A Zn atom (bonded to 4 O at 1.87 to 2.02 Å) in amorphous InGaZnO4 of low density (5.24 g/cm³) (defect-free, quenched sample 3) was studied in DFT-r2SCAN (remark: such values missed their lab check; a learned potential made the glass), where its QCC C_Q for Zn-67 equals 29.8 MHz and its η (EFG) equals 0.57. A Zn atom (bonded to 4 O; 3.23 Å from the defect) at interstitial H (charge -1; as H on metal; nearest metals Zn at 1.6 Å, In at 2.0 Å, Zn at 3.0 Å, Ga at 3.1 Å and Zn at 3.2 Å) in amorphous In-Ga-Zn oxide (In:Ga:Zn = 5:1:6) was studied in DFT-r2SCAN (remark: such values missed their lab check; a learned potential made the glass; usually not the lowest form at this charge), where its QCC C_Q for Zn-67 equals -22.5 MHz and its η (EFG) equals 0.54. A Zn atom (bonded to 5 O; 3.86 Å from the defect) at interstitial H (charge +1; as a hydroxyl; nearest metals Zn at 2.3 Å, Zn at 2.5 Å, Zn at 2.5 Å, In at 2.6 Å and In at 2.7 Å) in amorphous oxide with a metal composition of In:Ga:Zn = 3:1:2 was studied in LAK on r²SCAN geometries (remark: such values missed their lab check; a learned potential made the glass), where its QCC C_Q for Zn-67 equals -28.4 MHz. Within HSE06 on r²SCAN geometries, a Zn atom (bonded to 4 O; 3.62 Å from the defect) at an O vacancy holding two H (charge +2; as one H on metal and a hydroxyl; the missing O was bonded to 1 In, 2 Ga and 1 Zn; nearest metals Ga at 1.7 Å, Ga at 2.2 Å, In at 2.4 Å, Zn at 2.5 Å and Zn at 3.6 Å) in amorphous In-Ga-Zn oxide (In:Ga:Zn = 1:2:1) (remark: such values missed their lab check; a learned potential made the glass) is found to have a QCC C_Q for Zn-67 of -22.2 MHz.